First-principles data

Crystal & Symmetry & Case & Method & Remark & A_iso(³³S) [MHz] & ³³S axial hyperfine coupling constant b (where A∥ = a + 2b) [MHz] \\
\hline
C & Fd-3m & S on C's site next to S on C's site, charge -1, spin 1/2, about Cs symmetry, nucleus: S with 6 C at 1.66 to 2.10 Å and 1 S at 2.35 Å, part of the defect and with the most spin & HSE06 & the isotropic part lacks core polarization & 251 & 28.0 \\